Simulation summary

r2SCAN with spin-orbit coupling predicts that Ge5Se4S (space group C2/m) has an inversion energy by r2SCAN (negative if inverted) of 0.09 eV.
r2SCAN with spin-orbit coupling predicts that hexagonal Hf1 Ra1 Se3 (space group P6_3/mmc, hexagonal) has an inversion energy by r2SCAN (negative if inverted) of -0.04 eV.
r2SCAN with spin-orbit coupling predicts that tetragonal Hg2 Po1 S1 (space group I-42d, tetragonal) has an inversion energy by r2SCAN (negative if inverted) of -1.45 eV.
r2SCAN with spin-orbit coupling predicts that Bi2Te3-type In2Te3 (space group R-3m, rhombohedral) has an inversion energy by r2SCAN (negative if inverted) of -0.47 eV.
r2SCAN with spin-orbit coupling predicts that monoclinic As6 Fe1 Ni1 (space group C2/m, monoclinic) has an inversion energy by r2SCAN (negative if inverted) of -0.40 eV.
r2SCAN with spin-orbit coupling predicts that chalcopyrite CdSnAs2 has an inversion energy by r2SCAN (negative if inverted) of -0.09 eV.
r2SCAN with spin-orbit coupling predicts that rhombohedral Ag1 Li1 Se1 (space group R-3m, rhombohedral) has an inversion energy by r2SCAN (negative if inverted) of -0.07 eV.